Formula & Case & Method & Remark & Equilibrium defect charge state across the full band gap of Si$_{0.75}$Ge$_{0.25}$ [e] \\
\hline
vacant O site near the interface of SiO$_2$ on the (110) surface of Si$_{0.75}$Ge$_{0.25}$ strained to Si & site in the amorphous SiO$_2$ film, 0.3 Å off interface 1, CN = 2 (Si) & TASK & one site in one model; shallow levels aren't counted & 0.00 \\
N on Si's site with added H near the interface of pseudomorphic Si0.75Ge0.25 on Si(001) & 3.1 Å into the Si0.75Ge0.25 from interface 1 & HISS & one site in one model; shallow levels aren't counted & 0.00 \\